- the gas-phase dissociative electron attachment e⁻ + C2F5CH=CH2 → CF3CF2CHCH + H⁻, parent molecule: 3,3,4,4,4-pentafluoro-1-butene: PBE0-D3(BJ)//ωB97X-D3(BJ) (remark: not checked against measurements) 0 K thermochemical threshold energy 4.06 eV
- gas-phase dissociative electron attachment e⁻ + Ti(OMe)2 → Ti(OMe) + OCH3⁻: CCSD(T)//ωB97X-D3(BJ) (remark: not checked against measurements; a ground state's spin is unsure) 0 K thermochemical threshold energy 3.73 eV
- gas-phase dissociative ionization e⁻ + Cu(NMe2)2 → Cu(NMe2)⁺ + NMe2 + 2 e⁻: r²SCAN-D4//ωB97X-D3(BJ) (remark: not checked against measurements; a structure keeps a stray imaginary mode) 0 K thermochemical threshold energy 9.75 eV
- the gas-phase ion-pair formation e⁻ + Al(SiH3)Cl → AlCl⁺ + SiH3⁻ + e⁻: B2GP-PLYP-D3(BJ)//ωB97X-D3(BJ) (remark: not checked against measurements) 0 K thermochemical threshold energy 8.92 eV
- gas-phase electron–COCl2 collision process yielding the ClCO⁺ fragment ion, a neutral Cl atom and 2 free electrons: r²SCAN-D4//ωB97X-D3(BJ) (remark: not checked against measurements) 0 K thermochemical threshold energy 11.73 eV
- the gas-phase dissociative electron attachment e⁻ + PtF → Pt + F⁻: r²SCAN-D4//ωB97X-D3(BJ) (remark: not checked against measurements; a ground state's spin is unsure) 0 K thermochemical threshold energy 0.32 eV
- fragmentation of a free SO molecule into S⁺ + O⁻ by inelastic electron scattering: CCSD(T)//ωB97X-D3(BJ) (remark: not checked against measurements) 0 K thermochemical threshold energy 14.09 eV
- gas-phase ion-pair formation e⁻ + AlCl2(StBu) → AlCl2⁻ + StBu⁺ (rearranged) + e⁻: PBE0-D3(BJ)//ωB97X-D3(BJ) (remark: not checked against measurements) 0 K thermochemical threshold energy 7.80 eV
- reaction SeI4(g) + e⁻ → SeI3⁻(g) + I(g): PBE0-D3(BJ)//ωB97X-D3(BJ) (remark: not checked against measurements) 0 K thermochemical threshold energy -3.01 eV
- gas-phase ion-pair formation e⁻ + MeSH → SMe⁺ + H⁻ + e⁻, parent molecule: methanethiol: PBE0-D3(BJ)//ωB97X-D3(BJ) (remark: not checked against measurements) 0 K thermochemical threshold energy 12.07 eV
- gas-phase dissociative electron attachment e⁻ + SiCl2(NEt2) → SiCl2 + NEt2⁻: B2GP-PLYP-D3(BJ)//ωB97X-D3(BJ) (remark: not checked against measurements) 0 K thermochemical threshold energy 1.66 eV
- gas-phase dissociative ionization e⁻ + TiF4(NHMe2) → TiF4⁺ + HNMe2 + 2 e⁻: ωB97M-V//ωB97X-D3(BJ) (remark: not checked against measurements) 0 K thermochemical threshold energy 15.33 eV
- the gas-phase ion-pair formation e⁻ + (CF3)2C=CH2 → CF3C(CF2)CH2⁺ + F⁻ + e⁻, parent molecule: hexafluoroisobutene: B2GP-PLYP-D3(BJ)//ωB97X-D3(BJ) (remark: not checked against measurements) 0 K thermochemical threshold energy 9.53 eV
- the gas-phase ion-pair formation e⁻ + InOF → InF⁺ + O⁻ + e⁻: PBE0-D3(BJ)//ωB97X-D3(BJ) (remark: not checked against measurements) 0 K thermochemical threshold energy 10.44 eV
- gas-phase dissociative electron attachment e⁻ + GeMe2(OMe) → GeMe(OMe) + CH3⁻: ωB97M-V//ωB97X-D3(BJ) (remark: not checked against measurements) 0 K thermochemical threshold energy 1.43 eV
- the gas-phase dissociative ionization e⁻ + ZnMe(OAc) → Zn(OAc) + CH3⁺ + 2 e⁻: r²SCAN-D4//ωB97X-D3(BJ) (remark: not checked against measurements) 0 K thermochemical threshold energy 13.07 eV
- the gas-phase dissociative electron attachment e⁻ + GaH2(NHMe) → GaH(NHMe) + H⁻: CCSD(T)//ωB97X-D3(BJ) (remark: not checked against measurements) 0 K thermochemical threshold energy 2.79 eV
- the gas-phase dissociative electron attachment e⁻ + WCl4Br → WCl4 + Br⁻: PBE0-D3(BJ)//ωB97X-D3(BJ) (remark: not checked against measurements) 0 K thermochemical threshold energy -1.08 eV
- gas-phase dissociative electron attachment e⁻ + Ni(OH)(Me-amd) → Ni(OH) + Me-amd⁻, Me-amd: N,N'-dimethylacetamidinato: r²SCAN-D4//ωB97X-D3(BJ) (remark: not checked against measurements) 0 K thermochemical threshold energy 2.20 eV
- the gas-phase ion-pair formation e⁻ + LaCl2(SH) → LaCl2⁺ + SH⁻ + e⁻: PBE0-D3(BJ)//ωB97X-D3(BJ) (remark: not checked against measurements) 0 K thermochemical threshold energy 7.67 eV
- gas-phase dissociative ionization e⁻ + PMe2(iPr) → PMe2⁺ + iPr + 2 e⁻: B2GP-PLYP-D3(BJ)//ωB97X-D3(BJ) (remark: not checked against measurements) 0 K thermochemical threshold energy 10.75 eV
- the gas-phase dissociative ionization e⁻ + NbF5(PH3) → NbF4(PH3) + F⁺ + 2 e⁻: ωB97M-V//ωB97X-D3(BJ) (remark: not checked against measurements) 0 K thermochemical threshold energy 22.66 eV
- dissociative ionization of gaseous MnO(OH) by electron impact to give MnO + OH⁺ + 2 e⁻: CCSD(T)//ωB97X-D3(BJ) (remark: not checked against measurements) 0 K thermochemical threshold energy 16.66 eV
- the gas-phase dissociative electron attachment e⁻ + GeMeI3 → GeI3⁻ + CH3: PBE0-D3(BJ)//ωB97X-D3(BJ) (remark: not checked against measurements) 0 K thermochemical threshold energy -0.81 eV
- gas-phase dissociative ionization e⁻ + GaH(OMe) → GaH + OCH3⁺ (rearranged) + 2 e⁻: r²SCAN-D4//ωB97X-D3(BJ) (remark: not checked against measurements) 0 K thermochemical threshold energy 9.84 eV
- gas-phase dipolar dissociation e⁻ + Ni(CO)(PF3) → Ni(PF3)⁻ + CO⁺ + e⁻: r²SCAN-D4//ωB97X-D3(BJ) (remark: not checked against measurements) 0 K thermochemical threshold energy 15.08 eV
- gas-phase electron–WOCl4(C2H4) collision process yielding the WOCl3(C2H4)⁺ fragment ion, a neutral Cl atom and 2 free electrons: ωB97M-V//ωB97X-D3(BJ) (remark: not checked against measurements) 0 K thermochemical threshold energy 10.63 eV
- gas-phase electron–IrOI2 collision process yielding the IrI2⁺ fragment ion, a neutral O atom and 2 free electrons: CCSD(T)//ωB97X-D3(BJ) (remark: not checked against measurements; some of this molecule's thresholds have a large triples correction; a ground state's spin is unsure) 0 K thermochemical threshold energy 13.39 eV
- gas-phase dissociative electron attachment e⁻ + InH3(SMe2) → InH2(SMe2)⁻ + H: CCSD(T)//ωB97X-D3(BJ) (remark: not checked against measurements) 0 K thermochemical threshold energy 2.00 eV
- gas-phase electron-impact dissociative ionization e + FeF2(CO)4 → FeF2(CO)3⁺ + CO + 2e: r²SCAN-D4//ωB97X-D3(BJ) (remark: not checked against measurements; a ground state's spin is unsure) 0 K thermochemical threshold energy 9.81 eV
- gas-phase dissociative ionization e⁻ + Si(vinyl)F → SiF + C2H3⁺ + 2 e⁻: B2GP-PLYP-D3(BJ)//ωB97X-D3(BJ) (remark: not checked against measurements) 0 K thermochemical threshold energy 12.22 eV
- gas-phase electron–InHBr collision process yielding the InBr⁺ fragment ion, a neutral H atom and 2 free electrons: r²SCAN-D4//ωB97X-D3(BJ) (remark: not checked against measurements) 0 K thermochemical threshold energy 10.11 eV